| crystal | space group | functional | share of the equilibrium shape on {001} [%] |
|---|---|---|---|
| Ta2Be | I4/mcm | r2SCAN+rVV10 | 4.2 |